GeSi (space group Pmma)
functional: PET-OMat-S (machine-learned potential)
lowest optical phonon at the zone centre (negative if imaginary): 101.9 cm⁻¹

GeO₄Zr (space group Cmmm)
functional: AM05
lowest optical phonon at the zone centre (negative if imaginary): 110.7 cm⁻¹

GeS₄Si (space group I4̄)
functional: PET-OMat-S (machine-learned potential)
lowest optical phonon at the zone centre (negative if imaginary): 95.72 cm⁻¹

O₆Pb₂SnTi (space group I4/m)
functional: MACE-MPA-0 (machine-learned potential)
lowest optical phonon at the zone centre (negative if imaginary): -67.75 cm⁻¹

ZnSiN2 (space group R3m), -2.25% uniaxial strain along [11-20]
functional: PET-OMAD-S (machine-learned potential)
lowest optical phonon at the zone centre (negative if imaginary): 146.2 cm⁻¹

SrZn₂ (space group Fd3̄m)
functional: RPBE
lowest optical phonon at the zone centre (negative if imaginary): 39.30 cm⁻¹

L12 AlTi₃
functional: MACE-MPA-0 (machine-learned potential)
lowest optical phonon at the zone centre (negative if imaginary): 203.3 cm⁻¹

Ba₂NbO₆Ti (space group P4/mmm), +6.75% shear, axes [100] and [001]
functional: GGA-PBEsol
lowest optical phonon at the zone centre (negative if imaginary): 88.10 cm⁻¹

sederholmite (NiSe), external pressure of 3 GPa
functional: GGA-PBEsol
lowest optical phonon at the zone centre (negative if imaginary): 107.4 cm⁻¹

HgZnS2 (space group P3m1), -0.8% uniaxial strain along [0001]
functional: PW91
lowest optical phonon at the zone centre (negative if imaginary): 43.20 cm⁻¹

fluorite-type NiSi₂
functional: r²SCAN
lowest optical phonon at the zone centre (negative if imaginary): 318.2 cm⁻¹

CsCNS (space group Pnma), +1.2% shear strain between [010] and [001]
functional: GGA-PBEsol
lowest optical phonon at the zone centre (negative if imaginary): 28.67 cm⁻¹
mean electronic relative permittivity: 2.927
long-wavelength refractive index (mean over directions): 1.711

wurtzite InSb (space group P6₃mc)
functional: r2SCAN+rVV10
lowest optical phonon at the zone centre (negative if imaginary): 32.49 cm⁻¹

GeSi₃ (space group P4̄m2), biaxially strained by +1.5% in the (100) plane
functional: MACE-MPA-0 (machine-learned potential)
lowest optical phonon at the zone centre (negative if imaginary): 137.4 cm⁻¹

AlAsBiIn (space group Pmm2), in the InAlAsSb lattice
functional: PET-MAD-S 1.6 (machine-learned potential)
lowest optical phonon at the zone centre (negative if imaginary): 46.58 cm⁻¹

δ1-MoN
functional: GGA-PBE
lowest optical phonon at the zone centre (negative if imaginary): 475.8 cm⁻¹